gaseous InCl2(NiPr2) (name: dichloro(diisopropylamido)indium) was studied in G0W0@ωB97X-D3(BJ)//ωB97X-D3(BJ) (remark: not checked against measurements), where its ionisation energy of occupied level 20, counted from the highest, degenerate levels grouped equals 19.7 eV, its ionisation energy of occupied level 21, counted from the highest, degenerate levels grouped equals 22.6 eV, its ionisation energy of occupied level 22, counted from the highest, degenerate levels grouped equals 23.2 eV, its ionisation energy of occupied level 23, counted from the highest, degenerate levels grouped equals 23.6 eV, its ionisation energy of occupied level 24, counted from the highest, degenerate levels grouped equals 24.2 eV and its ionisation energy of occupied level 25, counted from the highest, degenerate levels grouped equals 25.3 eV.